Calculated properties

Q: What does BLYP give for tetragonal AlMn3Ta2 (P4/mmm, tetragonal)?
A: The total magnetic moment per atom is 0.34 μ_B/atom.

Q: What does HSEsol give for tetragonal AgAl5Cu4 (P4/mmm, tetragonal) (+2.4% strain along [110], no Poisson relaxation)?
A: The computed band gap is 0.00 eV.

Task: estimate the HSE06 hybrid DFT result for tetragonal CCaSc2Sn (P4/mmm, tetragonal).
Answer: mean density of states in a window of roughly ±0.2 eV centred on E_F 0.070 states/eV per atom

Task: estimate the LAK result for Nb6MnMg (Pm-3) (on the lattice of Nb6MnAl).
Answer: computed band gap 0.00 eV

Q: What does r2SCAN meta-GGA give for BaHg2P2 (P-3m1)?
A: The mean atomic volume is 25.9 A^3/atom.

Q: What does PET-OMat-S (machine-learned potential) give for orthorhombic Fe2Ni3Pt2 (Cmmm, orthorhombic) (+1% strain along [100], no Poisson relaxation)?
A: The strain energy per atom is 0.928 meV/atom and the tension-positive uniaxial stress is 2.353 GPa.

Task: estimate the r2SCAN meta-GGA result for cubic La3Li3Sb4 (I-43d, cubic).
Answer: computed direct band gap 0.488 eV

Q: What does DFT (PBEsol) give for orthorhombic ordered W0.75Mo0.25O3 (Pmm2, orthorhombic) (biaxially strained by +1% in the (010) plane)?
A: The computed direct band gap is 0.316 eV.

Task: estimate the HSE06 hybrid DFT result for monoclinic Al2NPZr6 (C2/m, monoclinic).
Answer: computed band gap 0.00 eV

Task: estimate the DFT (PBEsol) result for tetragonal Hg2Te3Zn (I4/mmm, tetragonal).
Answer: bulk modulus K 60 GPa

Q: What does vdW-DF give for cubic perovskite lanthanum gallate?
A: The average electron effective mass is 0.74 m_0.

Q: What does r2SCAN meta-GGA give for tetragonal cesium superoxide (biaxially strained by -1.2% in the (001) plane)?
A: The strain perpendicular to the (001) plane is 0.185 %.